- gaseous FeCl, name: iron monochloride: ωB97X-D3(BJ) (remark: a ground state's spin is unsure) Fe-Cl distance 2.181 Å
- gaseous FeCl2: PBE0-D3(BJ) Fe-Cl distance (centre to ligand) 2.129 Å, intrinsic atomic orbital charge on the central Fe 1.23 e, Bader charge on the central Fe 1.25 e